First-principles data

Crystal & Space group & Case & Method & Lattice constant a [angstrom] & c [angstrom] & ρ [g cm⁻³] & Average nearest-neighbor distance [angstrom] & Shortest N nearest-neighbour distance [angstrom] & Largest N–ligand distance in the first coordination shell [angstrom] \\
\hline
Al2N3Sc & P3m1 & +4.5% axial strain in the [1-100] direction & DFT (PBEsol) & 3.339 & 15.08 & 3.300 & 1.924 & 1.885 & 2.148 \\